Q: What does binary-encounter-Bethe (BEB) theory on G0W0 levels//ωB97X-D3(BJ) give for gaseous Ca(O2CH) (name: (formato)calcium) (remark: not checked against measurements)?
A: The σ$_{ion}$ (total, electron impact, 8 eV) is 1.31 Å², the σ$_{ion}$ (total, electron impact, 10 eV) is 2.19 Å², the σ$_{ion}$ (total, electron impact, 12 eV) is 2.87 Å², the σ$_{ion}$ (total, electron impact, 15 eV) is 3.97 Å², the σ$_{ion}$ (total, electron impact, 20 eV) is 5.55 Å² and the σ$_{ion}$ (total, electron impact, 30 eV) is 7.53 Å².